{"compound": "SnMg4Se2Te3", "space_group": "R3m, rhombohedral", "system": "(0001) biaxial strain, ε = -1%", "method": "PBEsol", "energy relative to the unstrained structure [meV/atom]": 1.483, "average of the two in-plane principal stresses (tension taken as positive) [GPa]": -0.975}
{"compound": "GaInB2N4", "space_group": "I-42m, tetragonal", "system": "-0.8% axial strain in the [001] direction", "method": "PET-OMat-S (machine-learned potential)", "energy relative to the unstrained structure [meV/atom]": 0.679, "σ (uniaxial, tension positive) [GPa]": -2.736}
{"compound": "Ga6InAs5Sb2", "space_group": "Imm2, orthorhombic", "system": "(001) biaxial strain, ε = -1%", "method": "PET-OMAD-S (machine-learned potential)", "energy relative to the unstrained structure [meV/atom]": 1.323, "average of the two in-plane principal stresses (tension taken as positive) [GPa]": -0.858}
{"compound": "Mg2CdSc6In3", "space_group": "C2/m", "system": "+2.4% biaxial strain in the (100) plane", "method": "PET-MAD-S 1.6 (machine-learned potential)", "energy relative to the unstrained structure [meV/atom]": 6.186, "average of the two in-plane principal stresses (tension taken as positive) [GPa]": 1.449}
{"compound": "ScAlN2", "space_group": "Pmmn", "system": "-1.5% uniaxial strain along [100]", "method": "PBEsol", "energy relative to the unstrained structure [meV/atom]": 3.450, "σ (uniaxial, tension positive) [GPa]": -7.400}
{"compound": "Zn4CdTe5", "space_group": "P3m1, trigonal", "system": "(0001) biaxial strain, ε = +1%", "method": "r2SCAN+rVV10", "energy relative to the unstrained structure [meV/atom]": 1.793, "average of the two in-plane principal stresses (tension taken as positive) [GPa]": 0.963}
{"compound": "SnSi3", "space_group": "P-4m2, tetragonal", "system": "+3% axial strain in the [100] direction", "method": "PBEsol", "energy relative to the unstrained structure [meV/atom]": 7.457, "σ (uniaxial, tension positive) [GPa]": 3.432}
{"compound": "SnCa2GeSe4", "space_group": "P2/m, monoclinic", "system": "(001) plane strained biaxially by -2.25%, remaining dimensions unchanged", "method": "r2SCAN", "energy relative to the unstrained structure [meV/atom]": 10.30, "average of the two in-plane principal stresses (tension taken as positive) [GPa]": -2.967}
{"compound": "Al4NAs3", "space_group": "Amm2", "system": "+1% biaxial strain in the (010) plane", "method": "GFN1-xTB (tight binding)", "remark": "doubtful: it relaxed to a cell whose proportions differ from the given one's by over 8%", "energy relative to the unstrained structure [meV/atom]": 0.992, "average of the two in-plane principal stresses (tension taken as positive) [GPa]": 0.808}
{"compound": "Ag3RbTe2", "space_group": "P-3m1, trigonal", "system": "(0001) plane strained biaxially by +1.6%, remaining dimensions unchanged", "method": "r2SCAN", "energy relative to the unstrained structure [meV/atom]": 2.102, "average of the two in-plane principal stresses (tension taken as positive) [GPa]": 0.544}
{"compound": "Ag3LiNa2C6", "space_group": "R32, rhombohedral", "system": "+2.25% axial strain in the [11-20] direction", "method": "PBEsol", "energy relative to the unstrained structure [meV/atom]": 0.367, "σ (uniaxial, tension positive) [GPa]": 0.282}
{"compound": "SnGe2Si5", "space_group": "Pmm2, orthorhombic", "system": "(100) plane strained biaxially by -3.6%, remaining dimensions unchanged", "method": "LDA", "energy relative to the unstrained structure [meV/atom]": 37.03, "average of the two in-plane principal stresses (tension taken as positive) [GPa]": -7.945}